Simulation summary

| formula | symmetry | system | theory | remark | result |
|---|---|---|---|---|---|
| carbon | Fd-3m | Mg_{i}, charge -2, no free-carrier scattering, 1e20 defects/cm³ | r²SCAN + T-matrix and Boltzmann transport | this method missed its lab check on dopants that give free carriers | mean phonon relaxation rate due to defect scattering at 4 THz 2.0 ns⁻¹; mean phonon relaxation rate due to defect scattering at 6 THz 21 ns⁻¹; mean phonon relaxation rate due to defect scattering at 8 THz 300 ns⁻¹; mean phonon relaxation rate due to defect scattering at 12 THz 250 ns⁻¹; mean phonon relaxation rate due to defect scattering at 16 THz 230 ns⁻¹; mean phonon relaxation rate due to defect scattering at 24 THz 210 ns⁻¹ |
| adsorbate-free m-HfO2(-111) | - | ligand transfer O* + WOF4 → O-WOF3* + F*, which hands F to a top Hf atom (originally bonded to 6 O), 1.31 nm² cell | ωB97M-V//r²SCAN+rVV10 | not checked against measurements; the ligand ends on another atom | lowest reaction energy found among the sites, separated reactants to product -3.30 eV |
| β-Si3N4(0001) (NH2: 6.0 nm⁻², NH: 6.0 nm⁻²) | - | gain peak (mostly the umbrella of CH3 bonded to C) in the infrared difference spectrum (after less before, reacting groups only, field normal to the surface, 20 cm-1 line width) of the step N-H* + Mo(NtBu)2(NMe2)2 → N-Mo(NtBu)2(NMe2)* + HNMe2, 1.5 nm² cell | r²SCAN+rVV10 | such values missed their lab check in r2SCAN+rVV10; the product may have lower forms | harmonic vibrational frequency 1368 cm⁻¹ |
| Hf grain-boundary diffusion in fcc Cu along the Σ5 (310)[001] symmetric tilt boundary | - | - | DFT (PBEsol) | the same calculation in r2SCAN missed its lab check; may depend on the cell's width | Hf interstitial/interstitialcy migration energy, [001] direction 1.74 eV; Hf interstitial/interstitialcy migration energy, [1-30] direction 1.98 eV |
| interstitial H in the SiO2/Si(001) interface region | - | 0.4 Å into the amorphous SiO2 from interface 1, bonded to 1 O at charge +1, bonded to 1 Si at charge -1 | r2SCAN meta-GGA | one site in one model; the same calculation in HSE06 missed its lab check | E(+1/-1) − EV, with EV of Si 0.51 eV |
| gaseous Pt(CO)3(NMe3) | - | name: tricarbonyl(trimethylamine)platinum | binary-encounter-Bethe (BEB) theory on Hartree-Fock orbitals with an ωB97M-V threshold | not checked against measurements | total electron impact ionisation cross-section at 8 eV 0.00675 Å²; total electron impact ionisation cross-section at 10 eV 0.451 Å²; total electron impact ionisation cross-section at 12 eV 1.23 Å²; total electron impact ionisation cross-section at 15 eV 2.86 Å²; total electron impact ionisation cross-section at 20 eV 6.88 Å²; total electron impact ionisation cross-section at 30 eV 14.4 Å² |
| SiH on the (111) surface of platinum | - | - | optB88-vdW//rev-vdW-DF2 | the same calculation in rev-vdW-DF2 missed its lab check | reaction energy of formation from gaseous SiH4 and gaseous H2 -2.17 eV |
| low-cristobalite SiO2 (101) facet terminated by single silanols at 4.9/nm² | - | N atom (in C8H19HfN2O2; bonded to 2 C and Hf; one of 2 alike) of the adsorbed product of the step O-Hf(NEtMe)3* + AcOH → O-Hf(NEtMe)2(OAc)* + HNEtMe (earlier: Hf(NEtMe)4 binds at O-H and loses NEtMe as HNEtMe), coverage 0.61 per nm² | HSE06 ΔSCF on r²SCAN+rVV10 geometries | not checked against measurements; the product may have lower forms | N 1s CLS (reference: N bound to 2 C and 1 Hf in gas-phase TEMAHf) -0.07 eV |
| In2O3 (amorphous) | - | O atom (neighbours In at 2.11 Å (which has 5 O), In at 2.18 Å (5 O), In at 2.27 Å (6 O), In at 2.27 Å (6 O); 2.71 Å from the defect) at an O vacancy (charge 0; the missing O was bonded to 4 In; nearest metals In at 2.0 Å, In at 2.1 Å, In at 2.3 Å, In at 2.8 Å and In at 3.4 Å), 1 eV broadening, energy scale calibrated to ZnO's measured peak | r²SCAN with half a core hole | such values missed their lab check; a learned potential made the glass; the structure isn't a minimum in HSE06; it may ionize in a larger cell | X-ray absorption onset E_onset at the O K edge (0.25 Mb criterion) 531.00 eV; O K-edge XAS intensity-weighted average energy (IWAE, 528–548 eV) 537.98 eV; photon energy of the 1st of 2 absorption maxima at the oxygen K edge 533.7 eV; O K-edge absorption peak energy (2nd of 2 peaks) 539.2 eV |
| the aqueous cleavage of the Ge-O bond of Ge(OH)3-OSiH3 (a cluster model of SiGe's oxide) by H3PO4 | - | 4 further explicit waters, etchant at 1 mol/L, associative path | r²SCAN-D4/SMD//B3LYP-D4 | this method missed its lab check; the change with temperature is unreliable | log10 of the per-bond transition state theory rate in s⁻¹ at 80 °C in 1 M etchant 5.2; log10 of the per-bond transition state theory rate in s⁻¹ at 160 °C in 1 M etchant 4.5 |
| gaseous SnH2(OH) | - | name: dihydrido(hydroxo)tin | G0W0@ωB97X-D3(BJ)//ωB97X-D3(BJ) | not checked against measurements | electron binding energy of occupied level 7, numbered downward from the highest with degenerate levels taken together 14.9 eV; electron binding energy of occupied level 8, numbered downward from the highest with degenerate levels taken together 15.3 eV; electron binding energy of occupied level 9, numbered downward from the highest with degenerate levels taken together 17.1 eV; electron binding energy of occupied level 10, numbered downward from the highest with degenerate levels taken together 17.5 eV; electron binding energy of occupied level 11, numbered downward from the highest with degenerate levels taken together 30.0 eV |
| amorphous oxide of Ga and Zn in the atomic ratio 1:5 | - | O atom (of a hydroxyl; neighbours Zn at 2.02 Å (which has 4 O), Zn at 2.06 Å (5 O), Zn at 2.06 Å (4 O); H at 0.975 Å; 0.97 Å from the defect) at interstitial H (charge +1; as a hydroxyl; nearest metals Zn at 2.4 Å, Zn at 2.4 Å, Zn at 2.5 Å, Zn at 2.6 Å and Zn at 2.8 Å) | r²SCAN with a full core hole | such values missed their lab check; a learned potential made the glass; includes a lasting rearrangement of the glass | chemical shift of the O K absorption edge onset vs. the same atom with the defect absent 1.21 eV; shift in the center of gravity of the O K-edge absorption relative to the same atom without the defect 0.56 eV |